Simulation summary

A random O atom in amorphous InGaZnO4 (cooled at 3 K/ps) (defect-free) was studied in r2SCAN with a full core hole (remark: such values missed their lab check; a learned potential made the glass), where its onset energy E_onset of the O K absorption edge at 0.25 Mb (average of 64 site values, 1 eV broadening, calibrated against the measured ZnO peak) equals 532.19 eV, its lowest O K-edge XAS onset energy among 64 sites (at a cross section of 0.25 Mb, broadened by 1 eV, aligned to the experimental ZnO peak) equals 530.99 eV, its highest site-resolved O K-edge NEXAFS onset (64 sites, threshold of 0.25 Mb, spectra broadened by 1 eV and calibrated to the experimental peak of ZnO) equals 533.50 eV, its variability (1 SD) of the O K-edge absorption threshold across 64 sites equals 0.51 eV and its mean O K-edge leading-edge position at 0.25 Mb for the 8 sites with 2 Ga and 1 Zn in the first coordination shell (1 eV broadening, calibrated to the experimental ZnO peak position) equals 532.65 eV. An In atom (bonded to 6 O; to 5 O without the defect; 2.73 Å from the defect) at an O vacancy holding one H (charge +1; as H on metal; the missing O was bonded to 2 In and 1 Zn; nearest metals In at 2.1 Å, Zn at 2.5 Å, Zn at 2.6 Å, In at 2.7 Å and Zn at 3.2 Å) in amorphous In-Ga-Zn oxide (In:Ga:Zn = 2:1:2) was studied in HSE06 on r2SCAN geometries (remark: such values missed their lab check, which had only other elements; a learned potential made the glass), where its quadrupole coupling constant C_Q of ¹¹⁵In equals 315 MHz. Within r2SCAN-D4//ωB97X-D3(BJ), an intermediate in the gas-phase ligand metathesis ReF6 + Al(CH3)2Cl → ReClF5 + Al(CH3)2F (doublet, old and new bonds both present) (remark: not checked against measurements; strong spin-orbit coupling is left out) is found to have an enthalpy at 298 K with respect to the infinitely separated reactants of -31.7 kJ/mol. An O atom (bonded to 4 In; 3.02 Å from the defect) at interstitial H (charge -1; as a hydroxyl; nearest metals In at 2.3 Å, In at 2.7 Å, In at 2.7 Å, In at 2.8 Å and In at 3.1 Å) in glassy In2O3 was studied in HSE06 on r2SCAN geometries (remark: such values missed their lab check; a learned potential made the glass; it may ionize in a larger cell; metals trap two of the electrons, and in HSE06 such forms are almost never as stable as charge +1; includes a lasting rearrangement of the glass), where its ¹⁷O quadrupole coupling constant (C_Q) equals 1.92 MHz. Within r2SCAN ΔSCF, amorphous Ga-Zn oxide (Ga:Zn = 1:5) (defect-free, quenched sample 3) (remark: such values missed their lab check; a learned potential made the glass) is found to have a shift in mean XPS binding energy difference (O 1s − Ga 2p), referenced to crystalline β-phase Ga2O3 of -0.20 eV and a shift in mean XPS binding energy difference (O 1s − Zn 2p), referenced to crystalline ZnO of -0.30 eV. Within GGA-PBEsol, a 2-atom Re cluster on the bare RuO2(110) surface (putative ground state, reactive adsorption included) (remark: the same calculation in r2SCAN+rVV10 missed its lab check; it reacts with the surface, and a lower structure may well be missing; the slab's magnetism may be an artefact) is found to have an Eb = [n E_adatom/slab − E_cluster/slab − (n − 1) E_slab]/n of 0.05 eV, an E/atom above the bulk metal of 0.89 eV and a cohesive energy per atom of the adsorbed cluster, including its bonding to the surface, vs. free atoms (positive = bound) of 7.90 eV. Within r2SCAN with HSE06 band edges, a cobalt-for-aluminum substitution in ordered Ga0.875Al0.125As [F-43m, #216] (ordered alloy) (remark: spin-orbit coupling matters here, and is left out; less sure for a partly filled d or f shell; this method missed its lab check) is found to have a (0/-1) charge transition level above the VBM of 0.21 eV and a (0/-1) charge transition level below the CBM of 1.27 eV. A Zn atom (neighbours O at 1.96, 1.99, 2.04 and 2.04 Å; nearest metal Ga at 2.66 Å; 2.51 Å from the defect) at interstitial H (charge +1; as a hydroxyl; nearest metals Ga at 2.3 Å, Ga at 2.4 Å, Zn at 2.5 Å, Zn at 2.6 Å and Ga at 3.1 Å) in amorphous In-Ga-Zn oxide (In:Ga:Zn = 1:4:1) was studied in r²SCAN (remark: not checked against measurements; a learned potential made the glass; without the cell's charged background, about 0.2 eV higher per unit of positive charge; with the core hole its sign may differ), where its initial-state Zn 1s binding energy relative to the average for zinc in the defect-free film equals 0.05 eV and its defect-induced initial-state shift in the Zn 1s binding energy of the same atom equals 0.46 eV. CF on a distorted clean cubic TaN(100) surface (coverage 0.65 per nm², reacted: split into C (on N and Ta) and F (on Ta), 1 C-F bond opened) was studied in rev-vdW-DF2 (remark: the same calculation in r2SCAN+rVV10 missed its lab check; the thin slab distorts; the surface is metastable, as it has a lower form; other products may be lower), where its adsorption energy with surface reaction, referenced to the gas-phase molecule (exothermic negative) equals -7.01 eV. Within r2SCAN+rVV10//rev-vdW-DF2, the reaction SiBr2I* → SiBrI* + Br* on Si/Ti-terminated C54-TiSi2(131) (axes a < b < c) (remark: not checked against measurements; a bond is so stretched that an adsorbate may be little more than its pieces) is found to have a reaction energy with each species adsorbed separately of -1.41 eV. Within binary-encounter-Bethe (BEB) theory on G0W0 levels//ωB97X-D3(BJ), gaseous CuS (name: copper monosulfide) (remark: not checked against measurements) is found to have a ⟨σ_ion v⟩ for Maxwellian electrons at kT_e = 2 eV of 4e-16 m³/s, a ⟨σ_ion v⟩ for Maxwellian electrons at kT_e = 3 eV of 2.6e-15 m³/s, a ⟨σ_ion v⟩ for Maxwellian electrons at kT_e = 5 eV of 1.3e-14 m³/s and a ⟨σ_ion v⟩ for Maxwellian electrons at kT_e = 10 eV of 5.8e-14 m³/s. Within ωB97X-D3(BJ), the transition state of the gas-phase oxidative addition Rh(acac)(CO) + HF → RhH(acac)F(CO) (singlet path; acac: acetylacetonate) is found to have a magnitude of the imaginary wavenumber of 1091 1/cm and a net charge of the first reactant fragment from Hirshfeld population analysis of 0.21 e.